Calculated properties

| Compound | Space group | Functional | Enthalpy of mixing ΔH_mix from the C2 end members Si2S3O and Si2Se3O [meV atom⁻¹] |
|---|---|---|---|
| Si2Se2SO | C2 | AM05 | 3.052 |